| Crystal | Case | Theory | Remark | B 1s BE shift from B with 3 bonded F neighbors in BF₃ vapor [eV] | B 1s initial-state shift vs. B bound to 3 F in BF₃(g) [eV] | Screening contribution to the B 1s binding energy shift with respect to B bound to 3 F atoms in gaseous BF₃ [eV] |
|---|---|---|---|---|---|---|
| clean monoclinic HfO₂(001) slab | B atom (bonded to 3 F, and to O of the surface) of intact adsorbed BF3, adsorption density 0.95 nm⁻² | r2SCAN ΔSCF on r2SCAN+rVV10 geometries | not checked against measurements; the surface is metastable, as it has a lower form; partly dissociated, with a bond stretched by over 18%; at best metastable, as a reacted form is lower; a bond of the surface opens | -2.80 | -0.32 | -2.48 |